r2SCAN+rVV10 gives AgAuTe4 (space group P2/c) a ħω_p of 0.69 eV, a root mean square (RMS) electron velocity on the Fermi surface of 3.60 ×10⁵ m/s, a product of resistivity and mean free path of 397 ×10⁻¹⁶ Ω m², a lowest Drude plasma frequency of 0.50 eV, an ω_p,max of 0.78 eV and a ρ × λ (best axis) of 326 ×10⁻¹⁶ Ω m².
r2SCAN shifted to the HSE06 gap predicts that AcIO₅ (space group C2/c, monoclinic) has a long-wavelength refractive index of 1.89, an ion-clamped dielectric constant of 3.56, a refractive index at 589 nm of 1.93, a zero-frequency electronic birefringence Δn(0) of 0.035, a birefringence at 589 nm of 0.043 and an Abbe value of 30.
r2SCAN+rVV10 gives PuEr₂Cs₃S₆ (space group C2/m, monoclinic) an electron eff. mass (8° off the (100) normal) of 8.1 m0, an electron effective mass along [010] of 9.4 m0 and a m_e* at 8° from c of 40 m0.
r2SCAN predicts that TaNiAl (space group Amm2) has an electronic density of states N(E_F) with SO coupling of 0.78 per eV per atom and an E_coh with spin-orbit coupling of 5.68 eV per atom.
r2SCAN+rVV10 predicts that InCu₂Bi₂O₄Te₂ (space group I4/mmm, tetragonal) has a Te 5s orbital occupancy per atom of 1.8, an E_F-referenced center of mass of the occupied Te 5s partial DOS of -11.73 eV, a Te 5p orbital occupancy per atom of 4.7 and an E_F-referenced center of mass of the occupied Te 5p partial DOS of -3.26 eV.
r2SCAN gives GaZn₂RhCa (space group Imm2, orthorhombic) a colour parameter L* of 79, a redness (a*) of 4, a b* coordinate in CIELAB colour space of 5 and a CIELAB chroma of 6.
r2SCAN predicts that Rh₂ZrY (space group P4/mmm, tetragonal) has an ε′(633 nm) of -1.4 and an imaginary part of the relative permittivity at 633 nm of 13.
r2SCAN shifted to the HSE06 gap predicts that PbAl2S4 (space group Cccm) has a long-wavelength refractive index of 2.42, an ion-clamped dielectric constant of 5.87, a refractive index at 589 nm of 2.56, a zero-frequency electronic birefringence Δn(0) of 0.087, a birefringence at 589 nm of 0.126 and an Abbe value of 14.
r2SCAN predicts that Zn₃Mo (space group P6₃/mmc, hexagonal) has a ħω_p of 1.85 eV, a root mean square (RMS) electron velocity on the Fermi surface of 3.32 ×10⁵ m/s, a product of resistivity and mean free path of 65.1 ×10⁻¹⁶ Ω m², a lowest Drude plasma frequency of 1.49 eV, an ω_p,max of 2.43 eV and a ρ × λ (best axis) of 48.0 ×10⁻¹⁶ Ω m².
r2SCAN+rVV10 predicts that Se (space group P2₁2₁2₁, orthorhombic) has a nearest-neighbour spacing d(Se–Se) of 2.34 Å.
r2SCAN gives the 57Fe Mössbauer spectrum of Cd2FePuO6 (space group R-3) a Fe Mössbauer isomer shift with respect to α-iron of 0.44 mm/s, a nuclear quadrupole splitting of Fe of 0.07 mm/s, an electric field gradient (EFG) V_zz at iron nuclei of 0.38 ×10²¹ V/m², an EFG asymmetry parameter η at the Fe site of 0.62 and a Fe spin moment within the atomic sphere of 3.89 μ_B.
r2SCAN+U shifted to the HSE06 gap predicts that UYLi₂F₈ (space group I-4, tetragonal) has a long-wavelength refractive index of 1.55, an ion-clamped dielectric constant of 2.40, a refractive index at 589 nm of 1.57, a zero-frequency electronic birefringence Δn(0) of 0.022, a birefringence at 589 nm of 0.024 and an Abbe value of 38.